Calculations on chalcopyrite InAlAs2 [I-42d] with r2SCAN+rVV10 yield a net magnetization of 0.00 μ_B/atom. With r2SCAN, we obtain for AgCu2O4 [P21/c] (remark: the magnetic order is undecided) a net magnetization of 0.13 μ_B/atom. Calculations on orthorhombic GeOsS [#31] with r2SCAN+rVV10 yield a net magnetization of 0.00 μ_B/atom. Calculations on monoclinic Ni5Ge4Si [#14] with r2SCAN yield a net magnetization of 0.00 μ_B/atom.